We ran PBE0-D3(BJ)//ωB97X-D3(BJ) on the homogeneous gas reaction InF$_{3}$ + SiCl$_{3}$ → InF$_{2}$ + SiCl$_{3}$F (abstraction route) and found that its ΔH$_{rxn}$ at 298 K is -212.1 kJ mol⁻¹.
When the gas-phase abstraction Rh(acac)(cod) + H → Rh(cyclo[CH2CH2CHCHCH2CHCHCH])(acac) + H2 (acac: acetylacetonate, cod: 1,5-cyclooctadiene) is calculated with PBE0-D3(BJ)//ωB97X-D3(BJ) (remark: the same calculation in ωB97M-V missed its lab check on transition metals' reaction enthalpies), the ΔH$_{rxn}$ at 298 K is -57.4 kJ mol⁻¹.
We ran r2SCAN-D4//PBE0-D3(BJ) on the gas-phase reaction HfCl3(NHiPr) → HfCl3(NH2) + propene (remark: not checked against measurements) and found that its enthalpy of reaction at 298 K is 77.6 kJ mol⁻¹.
We ran ωB97M-V//PBE0-D3(BJ) on the gas-phase reaction SiBr3CH3 → SiBr2CH2 + HBr and found that its enthalpy of reaction at 298 K is 331.1 kJ mol⁻¹.
We ran ωB97M(2)//PBE0-D3(BJ) on the gas-phase reaction CH3CHCH2 → CH2CHCH2 + H and found that its enthalpy of reaction at 298 K is 368.3 kJ mol⁻¹.
When the gas-phase reaction In(OiPr)3 → In(OH)(OiPr)2 + propene is calculated with ωB97M(2)//PBE0-D3(BJ) (remark: not checked against measurements), the enthalpy of reaction at 298 K is 65.7 kJ mol⁻¹.
When the gas-phase abstraction Ir(MeCp)(chd) + CH3 → Ir(cyclo[CH2CHCHCHCHCH])(MeCp) + CH4 (chd: 1,3-cyclohexadiene) is calculated with r2SCAN-D4//ωB97X-D3(BJ) (remark: the same calculation in ωB97M-V missed its lab check on transition metals' reaction enthalpies), the ΔH$_{rxn}$ at 298 K is -67.5 kJ mol⁻¹.
When the gas-phase reaction Al(CH3CH(CH3)O)(CH3)2 + B(OH)(OSiH3)2 → Al(OB(OSiH3)2)(CH3)2 + CH3CH(CH3)OH (second reactant: a molecular model of boron's hydroxyl; surface modeled: silica) is calculated with ωB97M-V//ωB97X-D3(BJ) (remark: not checked against measurements; the pair has a much lower bound form, so the molecule may stay on the site instead; the new group bends back onto the metal, which a surface may not allow), the ΔH$_{rxn}$ at 298 K is -13.3 kJ mol⁻¹, the ΔG of reaction at 100 °C and 1 bar is -6.9 kJ mol⁻¹, the ΔG of reaction at 200 °C and 1 bar is -5.8 kJ mol⁻¹, the ΔG of reaction at 300 °C and 1 bar is -4.7 kJ mol⁻¹ and the ΔG of reaction at 400 °C and 1 bar is -3.7 kJ mol⁻¹.